Formula & Case & Theory & Remark & Unpaired electrons outside 4f shells (charge 0) & Unpaired electrons outside 4f shells (charge -1) \\
\hline
NZP-type rubidium zirconium phosphate & Er dopant on a Zr site & r2SCAN with HSE06 band edges & further charges may be stable & 1 & 0.00 \\